Simulation summary

DFT (PBE) run on cubic Ta [Im-3m], (001) biaxial strain, ε = +2% finished: density of states within about 0.2 eV of the Fermi level = 1.395 states/eV per atom, mean Fermi velocity = 5.644 10⁵ m/s, energy relative to the unstrained cell = 10.62 meV/atom, mean in-plane stress, positive in tension = 4.486 GPa
DFT (PBE) run on monoclinic Ni3IrGe2Si2 [Pm], (100) biaxial strain, ε = +3% finished: density of states within about 0.2 eV of the Fermi level = 0.360 states/eV per atom, energy relative to the unstrained cell = 14.64 meV/atom, mean in-plane stress, positive in tension = 5.625 GPa